Calculated properties

MgNiCoO4 (Imma) by r2SCAN+U → net magnetic moment μ 0.1 μB/atom
orthorhombic PbCuTe₂O₇ (Pbcm) by r2SCAN+U → net magnetic moment μ 0.0 μB/atom
cubic K₂UTcO₆ (Fm3̄m) by r2SCAN → net magnetic moment μ 0.0 μB/atom
tetragonal LiCuCoF₆ (P4₂nm) by r2SCAN+U → net magnetic moment μ 0.0 μB/atom
CrTiS3 (R-3) by r2SCAN → net magnetic moment μ 0.8 μB/atom
K2MnInCl6 (P-1) by r2SCAN+U+rVV10 → net magnetic moment μ 0.0 μB/atom
cubic Fr₂KGdBr₆ (Fm3̄m) by r2SCAN+rVV10 → net magnetic moment μ 0.7 μB/atom
BaSrNbWO6 (F-43m) by r2SCAN+U → net magnetic moment μ 0.0 μB/atom
PuTe2Se (Cmcm) by r2SCAN+rVV10 → net magnetic moment μ 0.0 μB/atom
SrMn5P3 (Cmcm) by r2SCAN → net magnetic moment μ 0.0 μB/atom
tetragonal Fe₄CuZn₅ (P4/mmm) by r2SCAN → net magnetic moment μ 0.0 μB/atom
tetragonal Pu₅Ga₃ (I4/mcm) by r2SCAN → net magnetic moment μ 3.5 μB/atom
monoclinic Fe₅Al (C2/m) by r2SCAN → net magnetic moment μ 2.1 μB/atom
tetragonal Ba₃Ni₂O₆ (I4/mmm) by r2SCAN+U → net magnetic moment μ 0.0 μB/atom
orthorhombic Mn₃NiPd₄ (Fmmm) by r2SCAN → net magnetic moment μ 0.0 μB/atom
triclinic HgH₂F₅ (P1) by r2SCAN+rVV10 → net magnetic moment μ 0.0 μB/atom
rhombohedral Hf₂WCr₃ (R3̄m) by r2SCAN → net magnetic moment μ 0.0 μB/atom
tetragonal CrNi₉Zn₂ (P4/mmm) by r2SCAN → net magnetic moment μ 0.1 μB/atom
rhombohedral Gd₂MgGeO₆ (R3̄) by r2SCAN → net magnetic moment μ 0.0 μB/atom
tetragonal Rb₃Cr₂Cl₇ (I4/mmm) by r2SCAN+U+rVV10 → net magnetic moment μ 0.7 μB/atom
orthorhombic AgCuVO₄ (Pnma) by r2SCAN → net magnetic moment μ 0.0 μB/atom
cubic Ba₂LuNpO₆ (Fm3̄m) by r2SCAN → net magnetic moment μ 0.0 μB/atom
Y6CrBi2 (P-62m) by r2SCAN+rVV10 → net magnetic moment μ 0.1 μB/atom
Cs2IrF6 (P-3m1) by r2SCAN → net magnetic moment μ 0.0 μB/atom
tetragonal MgTiNb (P4/nmm) by r2SCAN → net magnetic moment μ 0.0 μB/atom
monoclinic RbCrP₂O₅S₂ (C2) by r2SCAN → net magnetic moment μ 0.3 μB/atom
monoclinic NaTlCe₂Te₄ (P2/m) by r2SCAN+rVV10 → net magnetic moment μ 0.2 μB/atom
Fe2Ni7 (P-62m) by r2SCAN → net magnetic moment μ 1.2 μB/atom
monoclinic CsKMnBr₄ (P2₁/m) by r2SCAN+U+rVV10 → net magnetic moment μ 0.0 μB/atom
orthorhombic ScCrO₄ (C222₁) by r2SCAN+U → net magnetic moment μ 0.2 μB/atom
monoclinic C₁₄H₁₀O₆U (C2/m) by r2SCAN+rVV10 → net magnetic moment μ 0.0 μB/atom
tetragonal ZrTi₂Ga₂ (P4/mbm) by r2SCAN → net magnetic moment μ 0.0 μB/atom